DFT results

We ran DFT-LDA on TaVO5 [Pmc21] and found that its computed E_g (direct) is 1.860 eV.
We ran DD-RSH-CAM on Rb2LiSbF6 [Fm-3m] and found that its computed E_g (direct) is 8.231 eV.
We ran HSE06@PBE on hexagonal YAuO₂ [P6₃/mmc] (ε_biax = +1% in the (0001) plane, all other strains zero) and found that its computed E_g (direct) is 3.455 eV.
When monoclinic C₂H₅NO₂ [P2₁] (at 4 GPa) is calculated with revM06, the computed E_g (direct) is 9.139 eV.
When orthorhombic Sn₃Mg₂Se₂Te₃ [Immm] (-0.75% biaxial strain parallel to (001)) is calculated with GGA-PBEsol, the computed E_g (direct) is 0.404 eV.
When trigonal RbTlZn₂P₂ [P3̄m1] is calculated with HSE, the computed E_g (direct) is 1.647 eV.
When NaAu3HfTe4 [P-43m] is calculated with r2SCANh, the computed E_g (direct) is 1.623 eV.
When Cs2LiRhF6 [Fm-3m] is calculated with HSE, the computed E_g (direct) is 4.368 eV.
When Pb2Zn4SSe5 [Cm] (on the lattice of Cd2Zn4SSe5) is calculated with HSE, the computed E_g (direct) is 2.031 eV.
We ran TASK on trigonal Mg₃S₂Te [P3̄m1] (-1% uniaxial deformation along [112̄0]) and found that its computed E_g (direct) is 2.955 eV.
When trigonal Pb₅CdSeTe₅ [P3m1] (-1.6% biaxial strain parallel to (0001)) is calculated with GLLB-SC, the computed E_g (direct) is 1.246 eV.
When rhombohedral C₃H₁₂InN [R3m] is calculated with CAM-B3LYP, the computed E_g (direct) is 8.835 eV.